DFT results

[DFT (r2SCAN)] MgAu5Bi intermetallic (P4/mmm, tetragonal), neutral Au_Bi center, 28-atom cell: density of states N(E) averaged over approximately EF ± 0.4 eV = 0.343 states/eV per atom
[DFT (PBEsol)] Ag8In2Sn (C2/m), (001) surface, 12.7 Å film: surface energy = 1.01 J/m2
[r²SCAN+SOC] titanium molybdenum boride (TiMoB4) (P6/mmm, hexagonal), neutral V_Mo center, 24-atom cell, from the pure elements: formation energy E_f = 0.69 eV
[DFT (r2SCAN)] V5Al intermetallic (C2/m, monoclinic), Ti_V center (site 2 of 3), 1 in 20: density of states N(E) averaged over approximately EF ± 0.4 eV = 1.017 states/eV per atom
[PET-MAD-S 1.6 (machine-learned potential)] Cs3H2F (I4/mmm, tetragonal): minimum optical phonon frequency ω_min at the Γ point (imaginary modes negative) = 28.50 cm-1
[MACE-MPA-0 (machine-learned potential)] ScMo2Al4 (I4/mmm): enthalpy of formation = -0.36 eV per atom
[r²SCAN+D3(BJ)] osmium tetrachloride (Cmmm, orthorhombic), neutral V_Cl center (1-fold site), 30-atom cell: average outward displacement of the defect's nearest neighbors = 0.237 Å, maximum host-atom displacement Δr_max = 0.237 Å
[BLYP] CuAlSeTe (Cc, monoclinic): conduction-band effective mass = 0.12 m₀
[DFT (PBEsol)] Nb2WCN2(11-20) surface (P-6m2, hexagonal), 7.3 Å film: electron work function = 4.30 eV
[DFT (PBEsol)] HfCuZn intermetallic (P-6m2, hexagonal), (11-20) surface, 8.6 Å film: surface energy = 1.97 J/m2
[DFT (LDA)] IrCu, (100) film, about 11 Å thick ({111} on the underlying cubic axes), with Pt for the outermost Cu: electron work function = 5.75 eV
[PET-OMat-S (machine-learned potential)] hafnium niobium nitride (Hf3NbN4) (R-3m, rhombohedral), (11-20) surface, 6.3 Å film: surface energy = 2.15 J/m2
[r²SCAN+D3(BJ)] W2Pt3Pd intermetallic (Pmm2, orthorhombic), neutral V_W center (next to 4 Pd, 6 Pt and 2 W), 36-atom cell, from the pure elements (remark: doubtful: it includes the strain energy of another functional's geometry): formation energy E_f = 2.32 eV
[DFT (r2SCAN)] YPt2Al (R-3m), neutral Pt vacancy, 32-atom cell, from the pure elements: formation energy E_f = 1.62 eV
[DFT (r2SCAN)] Ti5Ge3N (P63/mcm, hexagonal), neutral V_Ti center (8-fold site), 36-atom cell: average outward displacement of the defect's nearest neighbors = -0.076 Å, maximum host-atom displacement Δr_max = 0.106 Å
[DFT (r2SCAN)] strontium cobalt copper phosphide (Sr2CoCuP2) (P-6m2, hexagonal), (11-20) surface, 5.9 Å film: ionization potential (IP) = 3.50 eV
[PBEsol+DMFT] yttrium iron cobalt boride (YFeCo3B) (P6/mmm, hexagonal), C_B center, 1 in 6: largest paramagnetic-state d-shell local moment at long times = 2.249 μB, largest instantaneous d-shell magnetic moment = 2.575 μB
[DFT (LDA)] Ni2GeSi (P21/m), (001) surface, 5.7 Å film (remark: doubtful: it includes the strain energy of another functional's geometry): surface energy = 1.74 J/m2
[DFT (PBEsol)] Ba4SSe3 (R-3m, rhombohedral), neutral Se_S center, 32-atom cell, from the pure elements: formation energy E_f = 0.18 eV
[DFT (r2SCAN)] lanthanum rhodium germanide (LaRhGe) (I41md, tetragonal), (100) surface, 8.7 Å film: surface energy = 1.19 J/m2
[DFT (r2SCAN)] Cd2SeTe (Pmm2, orthorhombic): unit-cell parameter a = 4.501 Å, b lattice parameter = 4.501 Å, c lattice constant = 18.91 Å
[hybrid DFT (HSE06)] FeSeS(001) surface (P213, cubic), 5.5 Å film: mean distance to the closest neighbouring atom = 2.236 Å, geometric slab thickness excluding atomic radii = 4.210 Å, minimum atomic pair distance r_min = 2.222 Å
[MACE-MPA-0 (machine-learned potential)] BiTeO4 (Cc), neutral Te vacancy (3-fold site), 24-atom cell, from the pure elements: formation energy E_f = 5.68 eV
[vdW-DF2] YSc2Cu intermetallic (Cmcm, orthorhombic), neutral V_Sc center, 32-atom cell: density of states N(E) averaged over approximately EF ± 0.4 eV = 1.280 states/eV per atom
[hybrid DFT (HSE06)] cesium dibromoiodide(10-10) surface (R-3m, rhombohedral), 7.4 Å film: mean distance to the closest neighbouring atom = 2.940 Å, geometric slab thickness excluding atomic radii = 6.052 Å, minimum atomic pair distance r_min = 2.598 Å
[hybrid DFT (HSE06)] MgLa2Y intermetallic (C2/m, monoclinic), (100) surface, 10.5 Å film: computed energy gap = 0.00 eV
[optB88-vdW] barium indium germanide (BaIn4Ge2) (P42/mnm, tetragonal), (001) surface, 11.2 Å film: computed energy gap = 0.00 eV
[hybrid DFT (HSE06)] iron germanide (Fe2Ge), (10-10)-oriented film, about 11 Å thick, with Co for the outermost Fe: density of states N(E) averaged over approximately EF ± 0.2 eV = 0.248 states/eV per atom, degree of spin polarisation around EF = -8.26 %, maximum local spin moment = 3.135 μB
[hybrid DFT (HSE06)] Ga8P3As4Sb (Pm, monoclinic): computed width of the largest electronic gap close to EF = 1.135 eV, computed ε(lowest unoccupied) − ε(highest occupied) = 1.135 eV
[DFT (PBEsol)] Sc2IrPt intermetallic (P4/mmm, tetragonal), (110) surface, 6.8 Å film: electron work function = 4.03 eV
[LAK] PtPdSn4 intermetallic (P4/mmm, tetragonal), neutral Pd_i center, 24-atom cell, from the pure elements (remark: doubtful: it includes the strain energy of another functional's geometry): formation energy E_f = 1.04 eV
[MACE-MPA-0 (machine-learned potential)] W2Cr intermetallic (Cmcm, orthorhombic), (001) surface, 4.3 Å film: surface energy = 2.84 J/m2